Simulation summary

Within r2SCAN+rVV10, the etch step (*Si)2(*SiF)SiF + HF(g) → (*Si)(*SiF)SiF2 + *SiH (HF breaking the Si-Si back bond; biaxially strained by +2%) on (2×1)-reconstructed Si(100) surface with each dimer atom capped by a single F (cell area 1.23 nm²) (remark: its k-points omit Γ, so the gap may be too wide) is found to have a vacuum-aligned HOMO level of the starting slab of -6.90 eV and a slab LUMO energy vs. vacuum before the reaction step of -5.51 eV.
The etch step (*O)3Si(OH) + HF(g) → (*O)2SiF(OH) + *OH (HF breaking the Si-O back bond) on amorphous SiO2 with 1.4 free OH per nm² (at the Si that starts bonded to O at 1.62, O at 1.63, O at 1.65 and O at 1.66 Å, whose 1.66 Å bond breaks, 1.45 nm² cell) was studied in r2SCAN+rVV10 (remark: one patch of a glass that a learned potential made; one site of one small amorphous model; the surface is metastable, as it has a lower form), where its vacuum-aligned HOMO level of the starting slab equals -8.00 eV, its slab LUMO energy vs. vacuum before the reaction step equals -2.21 eV and its dipole change Δμ per cell along the outward surface normal (TS minus starting surface) equals 0.02 e Å.